DFT results

[one-shot HSE06 on r2SCAN+rVV10 orbitals and geometries] substrate-free Hf0.5Zr0.5O2 film 6 cation layers thick, cut parallel to the (001) plane of the monoclinic P21/c crystal, Hf/Zr alternating planes, 2×1 cell, bare surfaces, 1 Be_Hf and 1 V_O per 53 Å² cell, dopants in the surface cation layer of the face whose vacuum level was lower before doping (remark: not checked against measurements): solution energy (taking up wurtzite BeO and giving off monoclinic HfO2) = 0.567 eV per Be
[LDA on r2SCAN+rVV10 geometries] a free-standing (10-10) film of 6 cation layers cut from wurtzite (P63mc) ZnO, 2×1 cell, bare, doped with 1 Be for Zn per 34 Å² cell, dopants in the middle layers (remark: not checked against measurements): solution energy (taking up wurtzite BeO and giving off wurtzite ZnO) = 0.567 eV per Be, magnitude of the change on doping in the vacuum-level step = 0.06 eV